First-principles data

crystal & case & functional & remark & result \\
\hline
the reaction Ru(cymene)(chd)* → Ru(chd)* + cymene* on Ru(0001) & chd: 1,3-cyclohexadiene, cymene: p-cymene & rev-vdW-DF2 & this method puts whole depositions too far uphill & reaction energy (each species adsorbed separately) -2.61 eV \\
ZnSe (zinc selenide) & interstitial Fe atom (Fe$_\text{i}$) & DD-RSH-CAM & - & distance from the Fe atom to its nearest neighbour, Se (charge +2) 2.47 Å; distance from the Fe atom to its nearest neighbour, Zn (charge +1) 2.61 Å \\
Y–Lu pair (neutral atoms, isolated) & lowest state found, head-on (180° c.m. scattering), c.m. energies & scalar-relativistic ωB97M-V & not checked against measurements & distance of closest approach (at 1000 eV) 0.690 Å; distance of closest approach (at 3000 eV) 0.511 Å \\
a-GaZnO (Ga:Zn = 5:1) & Ga atom (neighbours O at 1.88, 1.92, 1.92, 1.99 and 2.00 Å; nearest metal Ga at 2.72 Å; 3.74 Å from the defect) at an O vacancy (charge +1; the missing O was bonded to 2 Ga and 1 Zn; nearest metals Ga at 1.9 Å, Ga at 2.0 Å, Zn at 2.5 Å, Ga at 3.0 Å and Ga at 3.2 Å) & DFT (r2SCAN) & a learned potential made the glass; this form is never the stable one in HSE06 & net s spin on the atom (in its PAW sphere) 0.002 electrons; net p spin on the atom (in its PAW sphere) 0.001 electrons; net d spin on the atom (in its PAW sphere) 0.000 electrons \\
amorphous HfO$_2$ surface bearing 6.7 OH groups per nm² & reaction O-H* + HfCp(OMe)3 → O-Hf(C5H5)(OMe)2* + MeOH (HfCp(OMe)3 = (cyclopentadienyl)trimethoxohafnium) at a full inhibitor layer of bis(dimethylamino)dimethylsilane (bound by SiMe2(NMe2)2 + H* → SiC4H12N* + C2H7N; 1.7 per nm²), A = 1.19 nm² per cell & rev-vdW-DF2//r²SCAN+rVV10 & not checked against measurements; includes a rearrangement of the surface; one patch of a glass that a learned potential made & reaction energy (from the separated reactants to the adsorbed products) -0.57 eV; reaction energy (from the separated reactants to the separated products) 0.02 eV \\
gas-phase reaction Cu(dmp) → Cu + dmp & dmp: 3-dimethylaminopropyl & a collision-limit estimate on PBE0-D3(BJ) & not checked against measurements & log10 of an upper bound on the high-pressure rate constant in s⁻¹ (200 °C) -7.7; log10 of an upper bound on the high-pressure rate constant in s⁻¹ (300 °C) -3.4; log10 of an upper bound on the high-pressure rate constant in s⁻¹ (400 °C) -0.3 \\
dissociative electron attachment to gas-phase SiOI$_2$ yielding SiI$_2$⁻ + O & - & r²SCAN-D4//ωB97X-D3(BJ) & not checked against measurements & thermochemical threshold energy at 0 K 3.73 eV \\
α-cristobalite SiO$_2$(101) with 4.9 single Si-OH groups per nm² & reaction O-H* + SiMe3(NEt2) → O-SiMe2(NEt2)* + CH4 (first ligand exchange), A = 1.63 nm² per surface cell & r²SCAN+rVV10 & - & zero-point correction to the activation barrier (from the adsorbed state) -0.03 eV; zero-point correction to the transition-state energy (relative to the separated reactants) -0.01 eV; zero-point correction to the adsorption energy before reaction 0.02 eV; zero-point correction to the reaction energy (from the separated reactants to the separated products) -0.02 eV \\